fluorinated m-HfO2(-111) with 18.3 F/nm², ligand transfer F* + Al(CH3)3 → CH3* + AlF(CH3)2, which hands CH3 to a top Hf atom (originally bonded to 5 F and 3 O; already with 2 CH3 in place of as many F), 1.31 nm² slab cell; ωB97M-V//r²SCAN+rVV10 (remark: r2SCAN+rVV10 missed its lab check on barriers; a higher saddle may lie on the way; a surface atom is also pulled from its site; the barrier may be largely the molecule's release from another site; the saddle covers only part of the step; the starting surface has a lower form; the surface is metastable, as it has a lower form); activation energy from the adsorbed state 0.80 eV; energy of the TS referenced to the separated reactants -0.05 eV; reverse reaction barrier with the products still adsorbed 1.18 eV; overall activation energy with desorption included, taken as the largest climb from any state to a later one 2.23 eV
antipolar orthorhombic (Pbca) ZrO2 with Al on 12.5% of the cation sites and compensating vacancies on 3.12% of the O sites, clamped to the polar phase's (111) plane at -2% biaxial strain, in its own lowest orientation, one quasi-random Zr28Al4O62 cell; r²SCAN+rVV10; unit-cell volume per cation site 32.28 Å³; average in-plane stress (positive = tensile, negative = compressive) -6.4 GPa
WOF4 adsorbed on (112)-oriented, Si-terminated tetragonal WSi2 after prior adsorption of 18.5 W atoms/nm², slab cell with a surface area of 1.24 nm²; rev-vdW-DF2 (remark: an adsorbed state may be short-lived; it may split as it lands; the layer is metastable); net atoms-in-molecules (AIM) charge of the adsorbate -1.75 e; work function shift upon adsorption 0.70 eV; highest harmonic vibrational frequency of the adsorbate 674 cm^-1
hydrogen-passivated (2×1) reconstruction of the silicon (001) surface, outside the reaction site, reaction SiF4(g) → SiF3* + F* (dissociative adsorption) at neighbouring atoms of two dimers in one row (bare Si and bare Si), in-plane supercell area 2.36 nm²; r²SCAN+rVV10; bond distance of the new Si-Si bond in the product state 2.32 Å; F–Si distance for the bond formed in the reaction, in the product 1.61 Å
amorphous InGaZnO4, Ga atom (with a share of the trapped electrons; neighbours O at 1.94, 1.95 and 1.97 Å; nearest metal Zn at 2.44 Å; 1.47 Å from the defect) at an O vacancy with one H 3.4 Å away (charge -1; as H on metal; the missing O was bonded to 3 In and 1 Ga; the metals nearest to the vacant site are Ga at 1.5 Å, Zn at 1.9 Å, Ga at 2.2 Å, Zn at 3.2 Å and Ga at 3.3 Å); DFT (r2SCAN) (remark: a learned potential made the glass; metals trap two of the electrons, and in HSE06 such forms are almost never as stable as charge +1); number of s electrons gained within the atom's sphere on introducing the defect 0.11
pristine hexagonal La2O3(0001), C atom (bonded to 3 H and N; one of 4 alike) of intact adsorbed SiMe2(NMe2)2, surface coverage 0.83 nm⁻²; r²SCAN ΔSCF on r²SCAN+rVV10 geometries (remark: not checked against measurements); C 1s BE shift (initial-state only, vs. C bound to 3 H and N in (Me2N)2SiMe2 gas) -0.16 eV
clean AlN(10-10), reaction Si2H6(g) → SiH3* + SiH3* (dissociative adsorption; SiH3 goes to the N atom and SiH3 to the Al atom) at two bonded surface atoms (bare Al and bare N), 1.23 nm² cell; RPBE//r²SCAN+rVV10 (remark: r2SCAN+rVV10 missed its lab check on barriers; a higher saddle may lie on the way; other bonds change too); activation barrier from the start of the path 0.11 eV; E(TS) − E(separated reactants) -0.99 eV; reverse activation barrier E_a,r 0.71 eV
aqueous Si-Br hydrolysis on post-halogen-etch Si (Si(SiH3)3-Br cluster) with H3O⁺ as the acid, no added explicit water, 1 mol L⁻¹ etchant, direct reaction path bypassing any adduct; ωB97M-V/SMD//B3LYP-D4 (remark: this method missed its lab check; with so few waters the separated reactants lie too high, so the etchant seems too reactive); ΔE_el(separated reactants → reactant complex) -10.5 kJ mol⁻¹; TS ΔE_el vs. isolated reactants (Si-O forming, Si-Br breaking, H transfer) 165.1 kJ mol⁻¹; relative electronic energy of the product complex (separated reactants set to zero) 47.1 kJ mol⁻¹